formula & system & method & remark & core-level Ir 4f7/2 binding energy (from the Fermi level, calibrated to one measured line) [eV] & core-level Ir 4f7/2 binding-energy shift (relative to the substrate's own line) [eV] \\
\hline
pristine Ir(111) & surface Ir atom (bonded to 9 Ir, and to Cl of the adsorbate; 0.1 Å above the adsorbate-free surface's top heavy atom; one of 2 alike) beside intact adsorbed ZrCl4, adsorbed at a surface density of 0.98 × 10¹⁴ per cm² & PBEsol ΔSCF on r2SCAN+rVV10 geometries & its lab check passed, but had no case like this & 60.58 & -0.23 \\